We ran HSE06 on N on O's site with added F near the interface of amorphous SiO$_2$ on amorphous InGaZnO$_4$ (model 2) (6.4 Å into the a-InGaZnO$_4$ from interface 1) (remark: one site in one model; the glass itself may hold the carrier; includes a wider rearrangement of the stack; an unsure charge correction; its depth differs with its charge; this method missed its lab check) and found that its transition level above valence band of amorphous InGaZnO4 (+3/-2) is 1.66 eV.

We ran HSE06 on an O vacancy with 2 N in place of 2 O beside it near the interface of amorphous Al2O3 on amorphous InGaZnO4 (0.4 Å into the amorphous Al2O3 from interface 2) (remark: one site in one model; one charge is only metastable; the defect moves or rebonds away from this site; includes a wider rearrangement of the stack; an unsure charge correction; this method missed its lab check) and found that its transition level above valence band of amorphous InGaZnO4 (+2/+1) is 2.99 eV and its transition level above valence band of amorphous InGaZnO4 (+2/0) is 2.83 eV.

We ran HISS on interstitial H near the interface of amorphous HfO2 on amorphous InGaZnO4 (3.3 Å into the amorphous HfO2 from interface 2, bonded to 1 O at charge +1, bonded to 1 Hf + 1 In at charge -1) (remark: one site in one model; one charge is only metastable; its depth differs with its charge; the same calculation in HSE06 missed its lab check) and found that its transition level above valence band of amorphous InGaZnO4 (+1/-1) is 4.25 eV.